Calculated properties

| Compound | Symmetry | Theory | Result |
|---|---|---|---|
| BaLaAgTeS2 | Cmcm | r²SCAN+rVV10 | DOS-weighted average of E − E_VBM over occupied S 3p states -2.26 eV |
| Ba2InSbTe5 | Cmc2_1, orthorhombic | r²SCAN+rVV10 | DOS-weighted average of E − E_VBM over occupied Sb 5s states -8.51 eV; antimony 5p occupation number per atom 2.6; tellurium 5s occupation number per atom 1.8; DOS-weighted average of E − E_VBM over occupied Te 5s states -10.47 eV; tellurium 5p occupation number per atom 4.8; DOS-weighted average of E − E_VBM over occupied Te 5p states -1.88 eV |
| BaSn3S6 | P2_1/m, monoclinic | r²SCAN+rVV10 | DOS-weighted average of E − E_VBM over occupied S 3p states -2.62 eV |
| KIn4Br5 | I4/m, tetragonal | r²SCAN+rVV10 | DOS-weighted average of E − E_VBM over occupied Br 4p states -2.95 eV |
| NaBa2AcTe4 | P2/m, monoclinic | r²SCAN+rVV10 | DOS-weighted average of E − E_VBM over occupied Te 5s states -9.58 eV; tellurium 5p occupation number per atom 5.1; DOS-weighted average of E − E_VBM over occupied Te 5p states -1.23 eV |
| MgCdSnCl6 | P-31c | r²SCAN+rVV10 | DOS-weighted average of E − E_VBM over occupied Cl 3p states -2.57 eV |